Computed values

Within HSE06 on r2SCAN geometries, an O atom (bonded to 4 Zn; 2.71 Å from the defect) at interstitial H (charge +1; as a hydroxyl; nearest metals Zn at 2.4 Å, Zn at 2.5 Å, Zn at 2.5 Å, Zn at 2.6 Å and Zn at 2.7 Å) in amorphous In-Zn oxide (In:Zn = 1:5) (remark: such values missed their lab check; a learned potential made the glass; includes a lasting rearrangement of the glass) is found to have a quadrupole coupling C_Q of ¹⁷O of 2.32 MHz.
Within LAK on r2SCAN geometries, an O atom (bonded to 3 In; 2.78 Å from the defect) at an O vacancy (charge 0; the missing O was bonded to 2 In and 1 Ga; nearest metals In at 1.7 Å, In at 1.9 Å, Ga at 2.3 Å, In at 3.3 Å and In at 3.7 Å) in amorphous In-Ga-Zn-O (In:Ga:Zn = 3:1:2) (remark: such values missed their lab check; a learned potential made the glass; it may ionize in a larger cell) is found to have a quadrupole coupling C_Q of ¹⁷O of 4.36 MHz.
Within DD-PBE0 on HSE06 geometries, silicon-site magnesium next to nitrogen-site oxygen in β-Si3N4 (charge 0, spin 1/2, on the N site with 3 Si at a mean 1.74 Å, about C1 symmetry, nucleus: Mg with 3 N at 1.91 to 2.00 Å and 1 O at 1.96 Å, part of the defect, 2.0 Å from the atom with the most spin) (remark: the isotropic part lacks core polarization) is found to have an isotropic ²⁵Mg hyperfine coupling a of 3.12 MHz and an axial ²⁵Mg hyperfine coupling b (A∥ = a + 2b) of -0.18 MHz.
Within r2SCAN+rVV10//rev-vdW-DF2, the reaction Al(CH3)2F* → Al(CH3)2* + F* on Al/Rh-terminated RhAl(110) (remark: this method puts whole depositions too far uphill) is found to have a reaction energy (each species adsorbed separately) of 0.89 eV.
Within r2SCAN ΔSCF on HSE06 geometries, an O atom (bonded to 1 Si at 1.59 Å and 1 Hf at 2.10 Å with an angle of 127°; 0.6 Å into the amorphous HfO2 from the interface) in a stack of amorphous HfO2/amorphous SiO2 heterostructure (remark: atoms' shifts narrowly missed their lab check; one small model of the interface) is found to have a core-level O 1s binding-energy shift (relative to the mean line inside the amorphous HfO2) of 0.19 eV.
Within B2GP-PLYP-D3(BJ)//ωB97X-D3(BJ), the gas-phase dissociative electron attachment e⁻ + GeCl2(PMe3) → GeCl(PMe3) + Cl⁻ (remark: not checked against measurements) is found to have a thermochemical threshold energy at 0 K of 0.45 eV.
Within RPBE on rescaled r2SCAN geometries, H bound to the Ti vacancy in TiSi2 (space group #63) (remark: not checked against measurements) is found to have a log10 of the vacancies per host atom needed to trap half of the H (100 °C) of -4.9, a log10 of the vacancies per host atom needed to trap half of the H (400 °C) of -2.7 and a log10 of the vacancies per host atom needed to trap half of the H (800 °C) of -1.7.
The removal of one surface atom as Ru(g) on ruthenium (0001) surface, bare before adsorption, with 7.9 × 10¹⁴ S atoms/cm² adsorbed (0.76 nm² supercell) was studied in rev-vdW-DF2//r2SCAN+rVV10 (remark: not checked against measurements; an upper bound), where its removal energy (at the easiest site found, with any ligands taken from the surface) equals 8.37 eV.
Within rev-vdW-DF2//r2SCAN+rVV10, the reaction Ni* + PMe3(g) → Ni(PMe3)* at the added Ni atom (originally bonded to 4 Cl) on NiCl2(10-14) slab with one more NiCl2 unit (1.44 nm² supercell) (remark: not checked against measurements; another spin state is close in energy) is found to have a reaction energy of the ligand's uptake of -2.18 eV.
Within RPBE-D3//r2SCAN+rVV10, W(NtBu)2(NMe2)2 adsorbed on fluorinated monoclinic HfO2(-111), with 18.3 F per nm² (coverage 0.57 per nm², intact) (remark: not checked against measurements; the surface is metastable, as it has a lower form; a bond of the surface opens) is found to have an adsorption energy (negative if bound) of -1.80 eV.
Within PBEsol, wurtzite GaN with Lu on 16.7% of the cation sites ((0001) film at +1% biaxial strain, one quasi-random Ga40Lu8N48 cell) (remark: the same calculation in r2SCAN+rVV10 missed its lab check) is found to have an optical permittivity perpendicular to c of 6.20 and an optical permittivity along c of 6.34.
Within ωB97M-V//r2SCAN+rVV10, the reaction O-H* + O-GaMe2* → (O)2GaMe* + CH4 (later ligand exchange; following O-H* + GaMe3 → O-GaMe2* + CH4; the grafted Ga is bonded to one O and one OH of the surface) on hydroxylated bixbyite In2O3(111), with 3.4 bridging OH per nm² (1.78 nm² cell) (remark: not checked against measurements; may be largely strain) is found to have a reaction energy (to the separated products) of 1.24 eV, a reaction energy (to the adsorbed products, before desorption) of 1.01 eV and a desorption energy of the gaseous product of 0.23 eV.